First-principles data

crystal & space group & system & method & remark & result \\
\hline
ilmenite-type ZnSnO3 & R-3 & Pt substituting for Zn, 1 in 8 & r²SCAN-L & - & calculated gap between the highest occupied and lowest unoccupied levels 0.331 eV \\
clinoenstatite-type magnesium metagermanate & - & Zn_Mg (site 1 of 2), 1 out of 8 & HSE06 hybrid DFT & - & unit-cell edge length a 9.637 Å; unit-cell parameter b 8.970 Å; lattice parameter c 5.169 Å; average nearest-neighbor distance at the 6-coordinate dopant site 2.112 Å; change in cell volume per atom 0.311 % \\
MgCd6Te7 (magnesium cadmium telluride) & Cm & Ga_Cd (site 3 of 3), 1 out of 12 & r2SCAN meta-GGA & - & substitutional energy 1.24 eV \\
ordered Rb2Al0.5In2.5 & I4mm & - & HSE06 hybrid DFT & - & ΔHf -0.12 eV per atom \\
Ta-V-Fe compound Ta2VFe3 & R-3m & Zr_V, 1 out of 4 & r2SCAN meta-GGA & doubtful & substitutional energy 1.58 eV \\
TiTaV2Ge2 (titanium tantalum vanadium germanide) & P4mm & Pb_Ta, 1 out of 4 & HSE06 hybrid DFT & - & substitutional energy 4.62 eV \\
Co3Si2 (cobalt silicide) & P-3m1 & Al_Si, 1 out of 12 & WC & - & density of states within about 0.4 eV of the Fermi energy 0.628 states/eV per atom \\
Hg3SSe2 (010) surface & Cc & 6.4 Å slab & HSEsol & - & ionization potential (IP) 5.84 eV \\
ordered Ta1.5Nb0.5WRu & Pmm2 & - & AM05 & - & density of states within about 0.4 eV of the Fermi energy 0.574 states/eV per atom \\
Ti2PtSi2 (titanium platinum silicide) & P4/mbm & Ti_Pt^{0}, 30-atom cell, chemical potentials of the pure elements & r2SCAN meta-GGA & - & defect formation enthalpy ΔHf 1.40 eV \\
VW3Cr4 & P4/mmm & (110) surface, 10.5 Å film & DFT (PBEsol) & - & work function φ 4.84 eV \\
V5BGe3 & P6_3/mcm & - & r²SCAN+SOC & - & density of states within about 0.4 eV of the Fermi energy 0.689 states/eV per atom \\
Pt-Pd compound Pt2Pd7 & P-62m & (10-10) slab, 6.6 Å slab & vdW-DF-cx & doubtful: it includes the strain energy of another functional's geometry & specific surface energy 2.03 J m-2 \\
Y2PtAs2 (yttrium platinum arsenide) & P6_3mc & (10-10) slab, 14.7 Å slab & HSE06 hybrid DFT & doubtful: it includes the strain energy of another functional's geometry & specific surface energy 1.55 J m-2 \\
NbRh & - & (101) film, about 11 Å thick, with Ta for the outermost Nb & r2SCAN meta-GGA & - & work function φ 4.49 eV \\
Au2Al & - & (110) film, about 8 Å thick, with Ga for the outermost Al & vdW-DF3-opt2 & doubtful & density of states within about 0.2 eV of the Fermi energy 0.335 states/eV per atom \\